Simulation summary

hybrid DFT (HSE06) run on BeTe2Zn (11-20) in P3m1, thickness t = 8.2 Å finished: E_vac − E_CBM = 2.95 eV
DFT (r2SCAN) run on Ti3Ru2 in P4/mmm finished: E_f = -0.68 eV per atom
DFT-PBEsol run on MgTa2N4 in Cmcm, neutral N vacancy (next to 4 Ta), 42-atom cell, from the pure elements finished: E_f = 2.22 eV
DFT-PBEsol run on Fe4Ge3Si5 in C2 finished: polycrystalline shear wave velocity = 3.556 km/s, elastic-constant Debye temperature T_D = 478.5 K
r²SCAN+D3(BJ) run on Zr3TaSe8 in R-3m, sheet, 1 layer finished: E_f = -1.30 eV per atom
DFT-PBEsol run on TaMn2Si in Fm-3m, Ge substituting for Si, 1 in 8 finished: substitution energy E_sub = 0.82 eV
r²SCAN+D3(BJ)-ATM+SOC run on BaCaTe3Zn in Cmcm, neutral vacant Te site (5-fold site), 36-atom supercell, referenced to the pure elements (remark: doubtful: it includes the strain energy of another functional's geometry) finished: E_f = 2.94 eV
DFT (LDA) run on Ge3Si4C3 in Cm finished: N(E) within ~0.4 eV of E_F = 0.101 states/eV per atom